DFT results

crystal & space group & theory & remark & mixing energy relative to MoPd$_{8}$ and MoRh$_{8}$ in the I4/mmm structure [meV atom⁻¹] \\
\hline
MoPdRh$_{7}$ & Imm2 & HSE06 & doubtful: it includes the strain energy of another functional's geometry & 13.77 \\